crystal & space group & case & functional & remark & result \\
\hline
the gas-phase dissociative electron attachment e⁻ + FeCp(OH) → Fe(OH) + Cp⁻ & - & - & CCSD(T)//ωB97X-D3(BJ) & not checked against measurements; a ground state's spin is unsure & thermochemical onset at 0 K 2.01 eV \\
reaction Ru(dmpd)2* → Ru(CH3C(CH)CHC(CH2)CH3)(dmpd)* + H* on Ru(0001) precovered with 1.3 dmpd per nm² & - & 1.59 nm² cell, dmpd: 2,4-dimethylpentadienyl & RPBE//rev-vdW-DF2 & any barrier to entering the layer is left out & saddle-point energy with respect to the gaseous reactant 2.26 eV \\
m-hafnium dioxide & - & complex formed by a Si atom occupying a Hf lattice site and a missing O atom, O site, CN = 3 (Hf), d$_{avg}$ = 2.08 Å, M = 0 μB (q = -2), 1 μB (q = -3), metastable at q = -2 & DD-r2SCAN + one-dimensional multiphonon theory with HSE06 coupling & it has rearranged away from the named sites; a lower electronic state was found; one charge is never the lowest (negative U); from an extrapolated curve; such values missed their lab check badly, and real capture can be far faster & electron trapping cross-section at 300 K, direct multiphonon mechanism, trap charge -2 before capture 6.6e-19 cm² \\
gaseous GeCl4(py) & - & name: tetrachloro(pyridine)germanium & binary-encounter-Bethe (BEB) theory on G0W0 levels//ωB97X-D3(BJ) & not checked against measurements & total electron-impact ionization cross section at 12 eV 0.754 Å²; total electron-impact ionization cross section at 15 eV 4.45 Å²; total electron-impact ionization cross section at 20 eV 11.4 Å²; total electron-impact ionization cross section at 30 eV 21.0 Å²; total electron-impact ionization cross section at 50 eV 28.7 Å²; total electron-impact ionization cross section at 70 eV 30.0 Å² \\
amorphous In-Ga-Zn-O (In:Ga:Zn = 3:2:1) & - & O atom (bonded to 3 In and 1 Zn; 3.37 Å from the defect) at interstitial H (charge -1; as a hydroxyl; nearest metals Ga at 2.4 Å, In at 2.8 Å, Zn at 2.9 Å, Zn at 3.0 Å and Ga at 3.6 Å) & r²SCAN & not checked against measurements; a learned potential made the glass; it may ionize in a larger cell; metals trap two of the electrons, and in HSE06 such forms are almost never as stable as charge +1; includes a lasting rearrangement of the glass; without the cell's charged background, about 0.2 eV higher per unit of positive charge; with the core hole its sign may differ & initial-state O 1s core-level shift (CLS) from the mean O binding energy in the defect-free film -0.08 eV; initial-state O 1s core-level binding energy shift relative to the same atom in the defect-free structure 0.11 eV \\
HfZrO4 & Pc & Sc on Hf's site next to Y on Hf's site, polar orthorhombic phase, Hf and Zr in alternate (001) planes, charge -1, spin 1/2, about C1 symmetry, nucleus: Sc with 7 O at 2.05 to 2.32 Å, part of the defect, 2.05 Å from the atom with the most spin & DD-PBE0 on HSE06 geometries & this charge is never the stable one & spin density integrated over the atom's Voronoi cell -0.016 electrons \\
the reaction HfF4(g) + 8 SiH2I2(g) → HfSi2(s) + 4 SiI4(g) + 2 SiF2(g) + 8 H2(g) & - & - & RPBE//rev-vdW-DF2 & this method missed its lab check, putting depositions too far uphill & reaction energy from total electronic energies 3.61 eV; reaction free energy at 200 °C with each gas at 1 bar 1.27 eV; reaction free energy at 300 °C with each gas at 1 bar 0.85 eV; reaction free energy at 400 °C with each gas at 1 bar 0.41 eV \\
perovskite cell of 8 CaTiO$_3$ units with 1 of its calcium atoms replaced by zinc & - & σ = 0, SG Pm, a$_{pc}$ ≤ b$_{pc}$ ≤ c$_{pc}$ & LDA & not checked against measurements; the perovskite cell's tilts and polarity may come from its cation order; includes local shifts around the defects & avg. Ti polar shift ∥ a 0.037 Å; mean Ti polar displacement ⟨u$_b$⟩ 0.000 Å; c component of the average Ti polar displacement 0.107 Å \\
Si DB backed by three O atoms near the Si(001)/SiO$_2$ interface & - & 3.1 Å into the amorphous SiO2 from interface 1, total charge 0, reaction: Si-Cl + H2O → Si-OH + HCl & HSE & one path at one site in one model; the reactants have a lower arrangement; not checked against measurements & ΔE$_{IS}$ relative to a lone neutral passivated DB and H$_2$O gas 0.44 eV \\
C at the Si site near the interface of nitrided SiO$_2$ over 4H-SiC(11-20) & - & 0.9 Å into the 4H-SiC from interface 1, at a site bonded to 1 C + 2 N + 1 O & HSE & one site in one model & net spin polarization N↑ − N↓ in charge state +2 0.00 μB; C–O bond length, the shortest bond of the C atom, in charge state +2 1.329 Å; intrinsic atomic orbital (IAO) partial charge of C in charge state +2 0.55 e \\
the aqueous equilibrium [Ni(C5H7O2)(H2O)4]⁺ + C5H7O2⁻ ⇌ [Ni(C5H7O2)2(H2O)2] + 2 H2O & - & ligand, in any protonation state: acetylacetonate & ωB97M-V/C-PCM//B3LYP-D4 with no outer waters & the same calculation in ωB97M-V/SMD missed its lab check & base-10 logarithm of the binding constant K at 25 °C 14.5 \\
individual Sn atom on the (111) surface of Ni & - & - & r2SCAN+rVV10 & this method missed its lab check on barriers & minimum activation energy for surface diffusion by hopping 0.071 eV \\
amorphous oxide of In and Zn in the atomic ratio 1:1 & - & O atom (bonded to 1 In and 3 Zn; 3.15 Å from the defect) at an O vacancy (charge 0; the missing O was bonded to 1 In and 3 Zn; nearest metals In at 1.9 Å, Zn at 2.0 Å, Zn at 2.3 Å, Zn at 2.4 Å and In at 2.9 Å) & r²SCAN & not checked against measurements; a learned potential made the glass; it may ionize in a larger cell; with the core hole its sign may differ & initial-state O 1s core-level shift (CLS) from the mean O binding energy in the defect-free film -0.06 eV; initial-state O 1s core-level binding energy shift relative to the same atom in the defect-free structure 0.12 eV \\
tetragonal rutile stannic oxide & - & Mo atom occupying a Sn lattice site, lowest-energy configuration for each charge state & r²SCAN & not checked against measurements & V$_{rel}$ (q = 0) -1.5 Å^3 \\
wurtzite gallium(III) nitride & - & complex formed by a F atom occupying a N lattice site and a F atom occupying a N lattice site, charge +1, spin 1/2, about C1 symmetry, nucleus: Ga with 1 F at 1.88 Å, 2 N at 1.92 to 1.93 Å and 1 Ga at 2.51 Å, 3.19 Å from the atom with the most spin & HSE & this charge is never the stable one; the isotropic part lacks core polarization & principal value of A(⁶⁹Ga) closest to zero 1039 MHz; ⁶⁹Ga principal hyperfine coupling constant (second largest in magnitude) 1044 MHz; largest-magnitude principal value of the ⁶⁹Ga hyperfine tensor 1182 MHz \\
the gas-phase ion-pair formation e⁻ + TeH(NiPr2) → Te(NiPr2)⁺ + H⁻ + e⁻ & - & - & B2GP-PLYP-D3(BJ)//ωB97X-D3(BJ) & not checked against measurements; a ground state's spin is unsure & thermochemical onset at 0 K 8.85 eV \\
amorphous In-Ga-Zn-O (In:Ga:Zn = 1:2:1) & - & Ga atom (neighbours O at 1.83, 1.84 and 1.84 Å; H at 1.60 Å; nearest metal Zn at 2.93 Å; 1.6 Å from the defect) at an O vacancy holding two H (charge 0; as two H on metals; the missing O was bonded to 2 Ga and 1 Zn; nearest metals Zn at 1.7 Å, Ga at 1.9 Å, Ga at 2.1 Å, Ga at 3.1 Å and Zn at 3.3 Å) & HSE06 ΔSCF on r2SCAN geometries & not checked against measurements; a learned potential made the glass & ΔE$_B$(Ga 2p) with respect to the pristine-film Ga average 0.28 eV \\
EtSH adsorbed on bare zinc-blende ZnS(110) & - & coverage 0.82 × 10¹⁴ cm⁻², molecular state & r2SCAN+rVV10 & - & Q$_{Bader}$(adsorbate), net 0.12 e; vacuum energy level shift on adsorption -0.62 eV \\
the aqueous equilibrium [RuO(OH)4] + H3PO4 ⇌ [RuO2(H2PO4)(OH)(H2O)] + H2O & - & ligand, in any protonation state: phosphate & r2SCAN-D4/SMD//B3LYP-D4 with 12 explicit outer waters & not checked against measurements, and ωB97M-V/SMD's mean absolute error on binding constants is 2.5 log units; a structure keeps a stray imaginary mode; a closed shell was kept, though an open one is lower & decimal logarithm of the equilibrium constant K at 25 °C -2.8 \\
cubic indium sesquioxide & - & complex formed by a Mg atom occupying an In lattice site and a Ti atom occupying an In lattice site, charge +1, spin 1/2, on the In site with 6 O at a mean 2.18 Å and the In site with 6 O at a mean 2.19 Å, about C1 symmetry, nucleus: Mg with 6 O at 2.07 to 2.48 Å, part of the defect, 2.48 Å from the atom with the most spin & PBEsol on HSE06 geometries & a lower, rearranged state exists; the isotropic part lacks core polarization & isotropic part of the ²⁵Mg hyperfine tensor 0.61 MHz; b(²⁵Mg) = (A∥ − a)/2 -0.13 MHz \\
m-zirconium oxide & - & complex formed by a Hf atom occupying a Zr lattice site and a Ti atom occupying a Zr lattice site, charge -1, spin 1/2, about C1 symmetry, nucleus: O with 3 Zr at 2.14 to 2.25 Å and 1 Ti at 2.20 Å, 2.2 Å from the atom with the most spin & HSE & - & isotropic ¹⁷O hyperfine constant A$_{iso}$ 2.28 MHz; ¹⁷O anisotropic HFCC A$_{aniso}$ (A∥ = A$_{iso}$ + 2A_aniso) -1.40 MHz; ¹⁷O NQCC -0.58 MHz; quadrupole asymmetry parameter 0.88; spin density integrated over the atom's Voronoi cell 0.010 electrons; p-orbital spin population in the atom's PAW sphere -0.001 electrons \\
gas-phase abstraction Co(EtCp)2 + CH3 → Co(cyclo[C(CHCH3)CHCHCHCH])(EtCp) + CH4 & - & - & r2SCAN-D4//ωB97X-D3(BJ) & the same calculation in ωB97M-V missed its lab check on transition metals' reaction enthalpies & ΔH of reaction at 298 K -69.9 kJ mol⁻¹ \\
hexagonal La2O3 & P-3m1 & Al on La's site next to a vacancy of O, charge +2, on the O site with 6 La at 2.73 Å and the O site with 4 La at 2.37 to 2.45 Å, atom: O with 1 Al at 1.80 Å and 3 La at 2.45 to 3.00 Å, 1.8 Å from the defect & r²SCAN & - & ground-state q$_{Bader}$(O) -1.53 e; change in O Bader charge relative to the perfect crystal -0.17 e \\
the reaction CH3I* → CH3* + I* on Pt(111) & - & - & optB88-vdW//rev-vdW-DF2 & the same calculation in rev-vdW-DF2 missed its lab check & forward activation barrier from the adsorbed reactant 0.68 eV; saddle-point energy with respect to the gaseous reactant -0.39 eV \\